Computed values

## Ti2HfCN2 (I4/mmm)
DFT-LDA results
density of states within about 0.2 eV of the Fermi level: 0.356 states/eV per atom

## trigonal AgTiS2 (P-3m1, trigonal)
r2SCAN meta-GGA results
density of states within about 0.2 eV of the Fermi level: 0.650 states/eV per atom
mean Fermi velocity: 3.203 10⁵ m/s
Drude plasma energy (mean over directions): 3.511 eV
Drude plasma energy (in the basal plane): 4.106 eV
Drude plasma energy (along c): 1.802 eV
resistivity times mean free path, ρλ (mean over directions): 14.49 10⁻¹⁶ Ω m²

## cubic VZn3 (Pm-3m, cubic)
DFT-LDA results
density of states within about 0.2 eV of the Fermi level: 0.453 states/eV per atom
mean Fermi velocity: 3.840 10⁵ m/s

## cubic ScCu2Al (Fm-3m, cubic)
DFT (PBEsol) results
density of states within about 0.2 eV of the Fermi level: 0.395 states/eV per atom
mean Fermi velocity: 5.635 10⁵ m/s
shear modulus (Hill average): 53.17 GPa
Young's modulus (Hill average): 138.7 GPa
elastic constant C11: 162.7 GPa
elastic constant C12: 95.52 GPa

## YHg (Pm-3m)
LAK results
density of states within about 0.2 eV of the Fermi level: 0.715 states/eV per atom
mean Fermi velocity: 5.358 10⁵ m/s

## gray tin (tin), uniaxially strained by +1% along [111]
DFT (PBE) results
density of states within about 0.2 eV of the Fermi level: 0.077 states/eV per atom
energy relative to the unstrained cell: 0.626 meV/atom
uniaxial stress, positive in tension: 0.531 GPa

## tetragonal NbW2 (I4/mmm, tetragonal)
LDA+SOC results
density of states within about 0.2 eV of the Fermi level: 0.397 states/eV per atom
mean Fermi velocity: 7.860 10⁵ m/s

## TiAlRu2 (P4/mmm)
r2SCAN meta-GGA results
density of states within about 0.2 eV of the Fermi level: 0.587 states/eV per atom
mean Fermi velocity: 4.014 10⁵ m/s
Drude plasma energy (mean over directions): 5.123 eV
Drude plasma energy (in the basal plane): 5.397 eV
Drude plasma energy (along c): 4.528 eV
resistivity times mean free path, ρλ (mean over directions): 10.39 10⁻¹⁶ Ω m²

## rocksalt lanthanum phosphide (Fm-3m, cubic)
LDA (VWN) results
density of states within about 0.2 eV of the Fermi level: 0.098 states/eV per atom

## gallium-I, uniaxially strained by +1% along [100]
DFT (PBEsol) results
density of states within about 0.2 eV of the Fermi level: 0.227 states/eV per atom
mean Fermi velocity: 7.859 10⁵ m/s
Drude plasma energy (mean over directions): 6.386 eV
resistivity times mean free path, ρλ (mean over directions): 14.41 10⁻¹⁶ Ω m²

## alpha-tantalum hemicarbide, uniaxially strained by +3% along [0001]
DFT (PBE) results
density of states within about 0.2 eV of the Fermi level: 0.230 states/eV per atom
energy relative to the unstrained cell: 16.03 meV/atom
uniaxial stress, positive in tension: 11.96 GPa

## ScAu2 (I4/mmm)
DFT (PBE) results
density of states within about 0.2 eV of the Fermi level: 0.361 states/eV per atom
mean Fermi velocity: 5.683 10⁵ m/s

## tetragonal SrAg2Ge2 (I4/mmm, tetragonal), in the unit cell of SrAg2Si2
DFT-LDA results
density of states within about 0.2 eV of the Fermi level: 0.284 states/eV per atom

## tetragonal Ta2Si (ditantalum silicide) (I4/mcm, tetragonal), P = 8 GPa
WC results
density of states within about 0.2 eV of the Fermi level: 0.539 states/eV per atom

## orthorhombic ZrTa3C4 (Pmmm, orthorhombic)
WC results
density of states within about 0.2 eV of the Fermi level: 0.324 states/eV per atom

## Li3Zn2 (R-3m)
RPBE results
density of states within about 0.2 eV of the Fermi level: 0.337 states/eV per atom
Drude plasma energy (mean over directions): 6.566 eV
Drude plasma energy (in the basal plane): 7.337 eV
Drude plasma energy (along c): 4.658 eV
resistivity times mean free path, ρλ (mean over directions): 10.22 10⁻¹⁶ Ω m²
resistivity times mean free path, ρλ (in the basal plane): 8.619 10⁻¹⁶ Ω m²